DFT results

LDA on r2SCAN+rVV10 geometries gives a free-standing (110) film of 9 cation layers cut from rock salt (Fm-3m) GaN (bare) (remark: not checked against measurements) a relative energy of the parent bulk structure with respect to wurtzite (P63mc) of 872.5 meV per cation.